## YNbIr2Sb2(010) in Pmn21, 9.0 Å slab
PET-MAD-S 1.6+D3(BJ) (machine-learned potential) results
γ_surf: 1.45 J/m^2

## Ba2Hf3O8 in C2/m
PBEsol results
remark: without LO-TO splitting
highest-frequency Γ mode without LO–TO splitting: 661 cm⁻¹

## Bi3InSb2Te9, V_Te× (site 2 of 9) in a sheet, 30-atom simulation cell
r²SCAN results
calculated largest gap near EF: 0.548 eV
calculated highest occupied to lowest unoccupied eigenvalue gap: 0.115 eV

## V3Ir(110) in Fm-3m, 10.5 Å slab
HISS+SOC results
workfunction: 4.93 eV

## Ta3Nb4N7 in I4/mmm
HSE06 results
N(E) within ~0.4 eV of EF: 0.332 states/eV per atom

## SrBeAsH(11-20) in P3m1, 4.0 Å slab
r²SCAN results
ionisation energy: 4.24 eV

## TiSe2 (titanium diselenide) in C2/m, Ta_Ti, substituted fraction x = 1/12
r²SCAN+D3(BJ) results
a-axis length: 6.115 Å
b lattice parameter: 3.530 Å
c: 6.566 Å
avg. dopant–NN distance (6 neighbors): 2.567 Å
relative change in volume per atom: -0.023 %

## ordered Sc0.5Al0.5N in P4mm, V_Al× (site 1 of 3), pure-element reservoirs, 48-atom supercell
MACE-MPA-0+D3(BJ) (machine-learned potential) results
E_form: 5.96 eV

## In5Al2P4Sb3 in Cm, V_In× (site 1 of 5), pure-element reservoirs, 42-atom supercell
LDA results
remark: doubtful: it includes the strain energy of another functional's geometry
E_form: 1.94 eV

## Ag5PO4Te in P4/nmm, Bi_Te, substituted fraction x = 1/4
r²SCAN+SOC results
substitution energy E_sub: 1.05 eV

## Hf4VN4(110) in I4/m, 4.9 Å slab
PBEsol results
N(E) within ~0.2 eV of EF: 0.808 states/eV per atom

## CuAg6Pd5Sn4 in Fmm2
r²SCAN results
average distance from Pd to its 12 nearest neighbors: 2.898 Å

## Mg4PdAg2Sn in C2/m
PBEsol results
atomic volume: 18.3 Å³ per atom

## Li6Ce2Bi3As in Cm
r²SCAN results
calculated bandgap: 0.00 eV

## Mg2Al4Ti2SO11 in P1, middle pair
SevenNet-l3i5 (machine-learned potential) results
remark: doubtful: the cells may differ in a second way, such as a distortion that only some of them made, so their differences needn't come from the stated change
energy of the pair relative to the two isolated defects: -0.094 eV

## MgHf5Ir6(001) in Immm, 19.6 Å slab
PET-OMat-S (machine-learned potential) results
γ_surf: 1.78 J/m^2